DFT results

reaction SiH2ClBr(g) → SiH2Cl(g) + Br(g) by r²SCAN-D4//ωB97X-D3(BJ) (remark: not checked against measurements) → bond dissociation energy (BDE) at 0 K 3.90 eV